Sb substituting for Ga at the I2 intrinsic stacking fault on (0001) in gallium(III) nitride [P63mc] (net charge 0 e) was studied in r2SCAN, where its Bader charge of Sb (on the site nearest the fault plane) equals 1.54 e, its distance from Sb to its nearest atom (on the site nearest the fault plane) equals 2.101 Å, its Bader charge of Sb (far from the fault) equals 1.59 e, its distance from Sb to its nearest atom (far from the fault) equals 2.131 Å and its relaxation volume (far from the fault) equals 11.7 Å³.